1. Sc-substituted polar orthorhombic ZrO2 with Sc on 6.25% of cation sites and 1.56% of the O sites vacant to compensate it, stress-free, one quasi-random Zr30Sc2O63 cell: DFT-PBEsol (remark: not checked against measurements) BH 205 GPa, Hill shear modulus, GH 97 GPa
2. polar orthorhombic (Pca21) ZrO2 with Gd on 12.5% of the cation sites and compensating vacancies on 3.12% of the O sites, stress-free, one quasi-random Zr28Gd4O62 cell: DFT (LDA) (remark: not checked against measurements; a more distorted form of the stress-free polar phase is lower) BH 213 GPa, Hill shear modulus, GH 85 GPa
3. ZrO2 (polar orthorhombic, No. 29) doped with La and Mo on 6.25% and 3.12% of the cation sites respectively, stress-free, one quasi-random Zr29La2MoO64 cell: DFT (LDA) (remark: not checked against measurements) BH 208 GPa, Hill shear modulus, GH 99 GPa
4. HfO2 (polar orthorhombic, No. 29) doped with Y and Nb on 12.5% and 12.5% of the cation sites respectively, stress-free, one quasi-random Hf24Y4Nb4O64 cell: r²SCAN+rVV10 (remark: not checked against measurements) BH 205 GPa, Hill shear modulus, GH 109 GPa
5. Pca2_1 HfO2 with 12.5 cat.% Y filling consecutive cation layers one by one along the a axis and compensating V_O on 3.12% of O sites, stress-free, Hf28Y4O62 cell: DFT-HSE06 (remark: not checked against measurements) BH 212 GPa, Hill shear modulus, GH 97 GPa
6. polar orthorhombic (Pca21) ZrO2 with Y on 3.12% of the cation sites, Ga on 3.12% of the cation sites and compensating vacancies on 1.56% of the O sites, stress-free, one quasi-random Zr30YGaO63 cell: DFT-PBEsol (remark: not checked against measurements) BH 203 GPa, Hill shear modulus, GH 92 GPa
7. HfO2:Sn (polar orthorhombic, Pca2_1) with Sn on 3.12% of cation sites and 3.12% of O sites vacant, the vacancies uncompensated, stress-free, one quasi-random Hf31SnO62 cell: DFT-PBEsol (remark: not checked against measurements) BH 205 GPa, Hill shear modulus, GH 105 GPa
8. polar orthorhombic (Pca21) HfO2 with Y on 6.25% of the cation sites, Ti on 3.12% of the cation sites and compensating vacancies on 1.56% of the O sites, stress-free, one quasi-random Hf29Y2TiO63 cell: DFT-r2SCAN (remark: not checked against measurements) BH 211 GPa, Hill shear modulus, GH 106 GPa
9. Hf0.5Zr0.5O2 (polar orthorhombic, No. 29) doped with Lu and Nb on 12.5% and 12.5% of the cation sites respectively, stress-free, one quasi-random Hf12Zr12Lu4Nb4O64 cell: DFT-HSE06 (remark: not checked against measurements) BH 182 GPa, Hill shear modulus, GH 103 GPa
10. polar orthorhombic (Pca21) HfO2 with Zr on 50% of the cation sites, with the dopants filling adjacent cation planes in turn, normal to the polar phase's c axis, stress-free, Hf16Zr16O64 cell: r²SCAN+rVV10 (remark: not checked against measurements) BH 221 GPa, Hill shear modulus, GH 116 GPa
11. polar orthorhombic (Pca21) ZrO2 with Sc on 6.25% of the cation sites and V on 6.25% of the cation sites, stress-free, one quasi-random Zr28Sc2V2O64 cell: DFT-r2SCAN (remark: not checked against measurements) BH 175 GPa, Hill shear modulus, GH 80 GPa
12. polar orthorhombic HfO2 (No. 29) with Sr on 6.25% of cation sites, filling adjacent cation planes perpendicular to the b axis one after another, and compensating vacancies on 3.12% of O sites, stress-free, Hf30Sr2O62 cell: r²SCAN+rVV10 (remark: not checked against measurements) BH 201 GPa, Hill shear modulus, GH 103 GPa